Computed values

* copper manganese germanide (CuMn2Ge2) (No. 13), substitutional Ga on the Ge site (GaGe) (6-fold site), 1 in 12: DFT-LDA (remark: doubtful: it includes the strain energy of another functional's geometry) substitution energy -0.01 eV
* calcium tin oxide (Ca2SnO4) (No. 74), substitutional Pb on the Sn site (PbSn), 1 in 4: r2SCAN+rVV10 substitution energy 2.58 eV
* B2 IrAl (No. 221), substitutional Pd on the Ir site (PdIr), 1 in 16: rev-vdW-DF2 substitution energy 0.49 eV
* wolframite InNbO4, substitutional Ga on the In site (GaIn), 1 in 4: DFT-LDA (remark: doubtful: it includes the strain energy of another functional's geometry) substitution energy -0.34 eV